DFT results

Compound & Symmetry & System & Theory & Calculated band gap [eV] \\
\hline
VTi$_2$Si$_3$ & Amm2 & 8 GPa & mBEEF & 0.00 \\
Ti$_2$WC$_2$Si & P6$_3$/mmc & - & hybrid DFT (HSE06) & 0.00 \\
tungsten dinitride (WN$_2$) & P$\bar{6}$m2 & +2.4% (10$\bar{1}$0) biaxial strain, out-of-plane dimension fixed & N12-SX & 1.51 \\
Zr5Zn & P4/mmm & - & hybrid DFT (HSE06) & 0.00 \\
ZnSnS$_2$ & R3m & (0001) in-plane biaxial strain of +1.5% & LC-ωPBE & 5.79 \\
GaAl2N2P & Cm & - & HSE12s & 0.00 \\
Ti$_2$Hf$_2$SSe$_7$ & P3m1 & +2% (0001) biaxial strain, out-of-plane dimension fixed & DFT (r2SCAN) & 0.21 \\
Sr3Hf2TiPt6 & Cmmm & - & DFT-PBEsol & 0.00 \\
ZnCdMg$_2$S$_4$ & Amm2 & - & DFT (LDA) & 2.13 \\
TaNS & R-3m & - & HSE06+D3(BJ) & 1.51 \\
sodium hexafluoroplatinate (Na$_2$PtF$_6$) & Fm$\bar{3}$m & - & hybrid DFT (HSE06) & 4.85 \\
PbPt$_2$Ti$_2$Si & R3m & in the Ti$_2$Pt$_2$GeSi lattice & GW (G0W0@r2SCAN) & 1.21 \\